First-principles data

Within DFT (r2SCAN), near-interface V_O, SiO2 on the polar faces of GaN (1.4 Å into amorphous SiO2 from interface 2 (N face, (000-1), of GaN), site bonded to 2 Si, E_F at the GaN VBM, relative to O2 molecules) (remark: one site in one model; includes a wider rearrangement of the stack; not converged with the cell's size; not checked against measurements) is found to have a formation energy (charge +2) of 1.24 eV.
BC surface species on a CoSi2(111) slab with silicon termination was studied in rev-vdW-DF2 (remark: this method missed its lab check), where its formation energy (against BH3(g), CH4(g) and H2(g)) equals 1.48 eV.
Within RPBE//rev-vdW-DF2, Br-precovered Mo(110) (6.2 Br per nm²) with adsorbed CH2OH (slab area 1.12 × 10⁻¹⁴ cm² per cell) (remark: the same calculation in rev-vdW-DF2 missed its lab check on clean surfaces) is found to have a formation energy (against CH4(g), H2O(g) and H2(g)) of 2.01 eV and a change in adsorption energy from the clean surface (positive if weaker) of 0.68 eV.
Rh(C2H4)2Cp adsorbed on Rh(111) precovered with 1.3 (Cp) per nm² (slab area 1.57 × 10⁻¹⁴ cm² per cell) was studied in RPBE//rev-vdW-DF2 (remark: the same calculation in rev-vdW-DF2 missed its lab check on clean surfaces), where its formation energy (against Rh(C2H4)2Cp(g)) equals 0.63 eV and its change in adsorption energy from the clean surface (positive if weaker) equals 0.36 eV.
SiClI adsorbed on tetragonal MoSi2(110) with mixed Mo/Si termination was studied in r²SCAN+rVV10//rev-vdW-DF2 (remark: the same calculation in rev-vdW-DF2 missed its lab check; some starts fell apart, so it may be short-lived), where its formation energy (against HCl(g), SiH4(g), HI(g) and H2(g)) equals -2.91 eV.
Within RPBE//rev-vdW-DF2, CH-precovered Ir(111) (7.8 CH per nm²) with adsorbed CN (slab area 1.03 × 10⁻¹⁴ cm² per cell) (remark: the same calculation in rev-vdW-DF2 missed its lab check on clean surfaces) is found to have a formation energy (against CH4(g), NH3(g) and H2(g)) of 2.78 eV and a change in adsorption energy from the clean surface (positive if weaker) of -0.15 eV.
interstitial fluorine in amorphous indium gallium oxide (In:Ga = 1:5) (fluoride site in the -1 state, F–cation distances 1.95 Å (Ga) and 2.28 Å (In), E_F at the CB edge, ref. ½F2) was studied in HISS (remark: a learned potential made the glass; not checked against measurements; one site in one model), where its formation energy (charge -1) equals -4.14 eV.
Ti(CH3CH(CH2)CH3)Br3 adsorbed on Al-terminated Al3Ti(110) was studied in optB88-vdW//rev-vdW-DF2 (remark: the same calculation in rev-vdW-DF2 missed its lab check), where its formation energy (against Ti(s), HBr(g), CH4(g) and H2(g)) equals -3.62 eV.
Within RPBE//rev-vdW-DF2, surface-bound CHC on silicon-terminated C54-TiSi2(111) (remark: the same calculation in rev-vdW-DF2 missed its lab check) is found to have a formation energy (against CH4(g) and H2(g)) of 3.68 eV.
interstitial H near the interface of amorphous SiO2 on amorphous InGaZnO4 (model 2) (0.4 Å from interface 2 in a-SiO2, bonded to 1 O for q = +1 and to 1 Zn for q = -1, E_F at the VBM of a-InGaZnO4, relative to H2 molecules) was studied in DFT (r2SCAN) (remark: one site in one model; its depth differs with its charge; not checked against measurements), where its formation energy (charge +1) equals -2.39 eV and its formation energy (charge -1) equals 2.45 eV.
cyclo[CCHCHCHCH] adsorbed on Al/Co-terminated CoAl(110) was studied in optB88-vdW//rev-vdW-DF2 (remark: the same calculation in rev-vdW-DF2 missed its lab check), where its formation energy (against CH4(g) and H2(g)) equals 5.60 eV.
Within rev-vdW-DF2, Al(C2H5)Cl adsorbed on the Al/Ni-terminated NiAl(110) surface (remark: this method missed its lab check) is found to have a formation energy (against Al(s), CH4(g), HCl(g) and H2(g)) of -1.05 eV.
Within RPBE//rev-vdW-DF2, RuO(tmm) adsorbed on Ru(0001) (tmm: trimethylenemethane) (remark: the same calculation in rev-vdW-DF2 missed its lab check) is found to have a formation energy (against Ru(s), CH4(g), H2O(g) and H2(g)) of 5.33 eV.
CH2C* on Ni(111) was studied in rev-vdW-DF2 (remark: this method missed its lab check), where its formation energy (against CH4(g) and H2(g)) equals 2.02 eV.
Within optB86b-vdW on r²SCAN geometries, v_N^{0} in titanium(III) nitride (TiN) (Fm-3m) (element-rich limits at μ_i = μ_i(pure element) or where a vacancy formation energy reaches zero, other compounds neglected) (remark: not checked against measurements) is found to have a formation energy (Ti-rich) of 0.00 eV and a formation energy (N-rich) of 2.52 eV.
Within r²SCAN+rVV10//rev-vdW-DF2, Ni(tmeda) adsorbed on Ni/Si-terminated NiSi(111) (tmeda: tetramethylethylenediamine) (remark: the same calculation in rev-vdW-DF2 missed its lab check) is found to have a formation energy (against Ni(s), CH4(g), NH3(g) and H2(g)) of 3.46 eV.